First-principles data

DD-RSH-CAM run on 4H-SiC, Sr-on-Si substitution, on the 2a site with 4 C neighbours at a mean 1.88 Å finished: closest strontium–carbon distance, charge state -1 = 2.29 angstrom, strontium displacement from the lattice site in the -1 charge state = 0.18 angstrom